DFT results

## tetragonal AlInS2 (I4/mcm)
r2SCAN+rVV10 results
density: 3.83 g/cm³
energy above competing phases: -45 meV/atom
cohesive energy: 4.15 eV/atom

## monoclinic NbFe3Li2O8 (Cc)
r2SCAN+U results
density: 4.51 g/cm³
energy above competing phases: 80 meV/atom

## triclinic W11Pr4Ra9O48 (P1), NSP calculation
r2SCAN results
density: 7.30 g/cm³

## tetragonal SnNi2Sc2 (P4/mbm)
r2SCAN results
density: 6.43 g/cm³
energy above competing phases: 7 meV/atom
cohesive energy: 4.72 eV/atom
states at Fermi level: 0.69 per eV per atom

## monoclinic Ni2Rb2F9 (Cm)
r2SCAN+U results
density: 3.87 g/cm³
energy above competing phases: 124 meV/atom

## SiO2 (Fdd2)
PBE results
density: 2.42 g/cm³
energy above competing phases: 17 meV/atom
cohesive energy: 6.37 eV/atom
experiment: SiO2 (hexagonal quartz-like): density = 2.65 g/cm³; SiO2 (α-tridymite): cohesive energy = 6.3675 eV per atom (0 K)

## orthorhombic NiGdO3 (Pnma)
r2SCAN results
density: 8.17 g/cm³
energy above competing phases: -66 meV/atom
cohesive energy: 5.90 eV/atom
states at Fermi level: 0.11 per eV per atom

## monoclinic OsNiLa2O6 (P2_1/c)
PBE results
density: 8.13 g/cm³
energy above competing phases: 121 meV/atom
cohesive energy: 6.16 eV/atom

## tetragonal Fe2LiNaSe4 (I-4)
r2SCAN+rVV10 results
density: 3.89 g/cm³
cohesive energy: 3.66 eV/atom

## cubic PtKSb (P2_13)
r2SCAN results
density: 6.62 g/cm³
energy above competing phases: -83 meV/atom
cohesive energy: 3.61 eV/atom
states at Fermi level: 0.20 per eV per atom

## cubic AlSr2SbO6 (Fm-3m)
r2SCAN results
density: 5.94 g/cm³
energy above competing phases: -41 meV/atom
cohesive energy: 5.46 eV/atom

## zircon-type VScO4 (I4_1/amd)
r2SCAN+U results
density: 3.77 g/cm³
energy above competing phases: -54 meV/atom
experiment: density = 3.6 g/cm³